LiCuPO4 (P2_1/c, monoclinic) by DFT-HSE06 => magnetic moment 0.00 μB/atom